Simulation summary

formula & symmetry & theory & remark & alloy formation enthalpy from the P4/mmm parent compounds V2MoNi and V2WNi [meV/atom] \\
\hline
V8MoW3Ni4 & I4/mmm & r2SCAN+rVV10 & doubtful: the cell and its end members may not have kept one structure & 0.116 \\